Calculated properties

Formula; Symmetry; System; Method; Remark; Result
ZnInGaO4; R3m; Pb on Ga's site, ordered model, charge +1, no free-carrier scattering, 1e20 defects/cm³, averaged over directions; HSE06 (partly with r²SCAN force constants) + T-matrix and Boltzmann transport; "the same calculation in r2SCAN missed its lab check on dopants that give free carriers; the defect's scattering is probably a little low; the real, disordered material conducts heat much less well"; "lattice thermal conductivity at 200 K 29.4 W/(m K); lattice thermal conductivity at 400 K 13.9 W/(m K); lattice thermal conductivity at 600 K 9.25 W/(m K)"
additional W atom in carbon-doped oxide (SiCOH) with one methyl per Si atom; -; charge +1 e, most stable site in each amorphous cell, cell-averaged; r2SCAN; "this method missed its lab check; the glass is a bond-switching model"; distance from W to its nearest atom 1.68 Å
Si• dangling bond, back-bonded to C, C and O, near the SiO2/3C-SiC(001) interface; -; 0.8 Å into the 3C-SiC from interface 1, total charge 0, reaction: Si• + H2O → Si-OH + H; HSE06; "one path at one site in one model; the bonds that change differ from those named; a higher saddle may be missing; the products have a lower arrangement; not checked against measurements"; reverse barrier 0.71 eV
TaN (WC-type), (10-12) twin boundary, Si on Ta site; -; Ta substitutional site, 0.1 Å off the boundary plane, 1 solute/0.69 nm²; r2SCAN; not checked against measurements; segregation energy from a substitutional site in bulk TaN (negative if bound) -1.47 eV
fluorite CoSi2 Σ9 (221)[1-10] symmetric tilt grain boundary with B replacing Si; -; 0.79 solute atoms/nm²; r2SCAN; not checked against measurements; segregation energy from the same sort of site in bulk CoSi2 (negative if bound) (most stable site) -1.17 eV
the gas-phase ligand exchange SiHCl3 + BBr3 → SiHBrCl2 + BBr2Cl; -; -; r²SCAN-D4//ωB97X-D3(BJ); not checked against measurements; activation enthalpy at 298 K (from separated reactants, singlet path) 118.9 kJ/mol
bare rutile-phase TiO2(110) slab; -; "etch step *OH + *OH → *O + H2O(g) (H2O forming from OH and a neighbouring OH; once the site has reacted with 2 HCl), simulation cell with a 1.15 nm² cross-section parallel to the surface"; r²SCAN+rVV10; "not checked against measurements; sensitive to the slab's thickness; the initial surface may have a lower form"; "activation barrier 1.45 eV; reverse barrier (from the adsorbed products) 0.93 eV"
(01-12) facet of InF3; -; ligand transfer F* + Zn(CH3)2 → CH3* + ZnF(CH3), which hands CH3 to a top In atom (originally bonded to 6 F), simulation cell with a 1.17 nm² cross-section parallel to the surface; r²SCAN+rVV10; the saddle may be that of another motion; "Bader charge of the reacting F atom at the transition state -0.77 e; Bader charge of the reacting Zn atom at the transition state 0.98 e; Bader charge of the reacting C atom at the transition state -0.51 e"
bilayer of α-In2Se3-type Ga2Te3 (fourfold side down) sliding from AbBcA BaAcB to AbBcA CbBaC stacking; -; stacking notation starts at the bottom, capitals mark anions; LDA; "not checked against measurements; a layer's own planes slip at some shifts, so it may keep its form only by symmetry"; lattice constant (fixed at the lone layer's) 4.038 Å
β-Ga2O3; -; Zr on the Ga site adjacent to Li on the Ga site, charge 0, spin 1/2, on the Ga site with 4 O at a mean 1.84 Å and the Ga site with 6 O at a mean 2.00 Å, about C1 symmetry, nucleus: O with 2 Ga at 1.89 to 2.00 Å and 1 Li at 1.94 Å, with the most spin; HSE06; -; net p spin on the atom (in its PAW sphere) 0.669 electrons
MoP; P-6m2; Y on Mo's site, rich limits set by the pure elements or spontaneous vacancies, ignoring other compounds; r2SCAN; not checked against measurements; "solution energy (Mo-rich, Y from bulk Y) 0.45 eV; solution energy (P-rich, Y from bulk Y) -0.96 eV"
pristine (110) surface of rutile GeO2; -; ordered monolayer of C6H6O (R-OH → RO* + H*, R = phenyl, H* on a surface anion), 3-molecule cell, 4.2 molecules/nm²; rev-vdW-DF2; "this kind of calculation missed its lab check; sensitive to the slab's thickness; such tilts were far too large; protons moved, so the layer isn't quite the equation's product"; mean tilt of the tails from the surface normal 25 degrees
fully H-terminated diamond (111), i.e. one H atop each top-layer C; -; ordered monolayer of the alkene C20H40 (C-H* + R-CH=CH2 → C-CH2CH2R*, R = octadecyl), 1-molecule cell, 4.56 molecules/nm²; rev-vdW-DF2; "this kind of calculation missed its lab check; such tilts were far too large"; tilt of the tails from the surface normal 40 degrees
hafnon (HfSiO4); -; Zn on the Hf site, spin-polarized, total moment 0 μB at charge state 0 and 1 μB at charge state -1, not the lowest-energy structure but a metastable one at charge state -1; HSE06; "a lower electronic state was found; one charge is never the lowest (negative U); such values missed their lab check"; "relaxation energy (charge 0, from the geometry of charge -1) 2.25 eV; relaxation energy (charge -1, from the geometry of charge 0) 4.74 eV"
H3O⁺-assisted hydrolysis of the Sn–N bond of Sn(OH)3-NHSn(OH)3 (a model cluster for the oxidized tin nitride surface) in water; -; extra explicit H2O: 3, etchant: 1 mol/L, reaction type: hydrolysis; PBE0-D3(BJ)/SMD//B3LYP-D4; "this method missed its lab check; the change with temperature is unreliable; rough, as its top isn't a saddle; the metal has fewer neighbors than in many solids, so may react far more easily than its film; the metal may hold too few waters; ωB97M-V's barriers on metals are below measured ones; forms with a further bridge, which can be much lower, were left out"; "log10 of the Eyring rate per bond in s⁻¹ (80 °C, 1 mol/L of etchant) 4.2; log10 of the Eyring rate per bond in s⁻¹ (160 °C, 1 mol/L of etchant) 5.6"
SiH3Cl(ads) → SiH3(ads) + Cl(ads) on Si-terminated TaSi2(10-12), N(CH3)2-precovered at 3.9 nm⁻²; -; 1.53 nm² of surface per periodic cell; harmonic transition-state theory on RPBE//rev-vdW-DF2; the layer rearranges into a higher form than its reference, and a lower one may exist; log10 of the reaction probability per collision from the gas (300 °C, if the layer doesn't block it) -24.0